First-principles data

Compound & Space group & System & Functional & Remark & Anisotropic component (A∥ − A_iso)/2 of the ⁹¹Zr hyperfine tensor [MHz] \\
\hline
monoclinic ZrO2 & P21/c & Al on Zr's site next to N on O's site, charge +3, spin 1/2, on the O site with 3 Zr at a mean 2.09 Å, about C1 symmetry, nucleus: Zr with 7 O at 2.03 to 2.40 Å, 3.38 Å from the atom with the most spin & r2SCAN on HSE06 geometries & the isotropic part lacks core polarization; in a test radical the isotropic part was over 25% off the all-electron value & -1.10 \\